Simulation summary

Calculations on AlSc2LaN4 (space group R3m) with DFT (PBEsol) yield an E_form of -1.50 eV atom⁻¹.
With DFT (r2SCAN), we obtain for YNi2P2 (space group P-3m1) (on the lattice of ScNi2P2) a ρ(300 K) of 20.6 μΩ-cm.
Calculations on Rb2LaScS4 (space group P-3m1) with DFT (r2SCAN) yield a hole effective mass m_h* harmonically averaged over directions of 2.207 mₑ.
With OFR2, we obtain for BaP (space group P-6m2) (on the lattice of CaP) a density of states within about 0.2 eV of the Fermi energy of 0.523 states/eV per atom and a mean Fermi velocity ⟨v_F⟩ of 2.432 10⁵ m/s.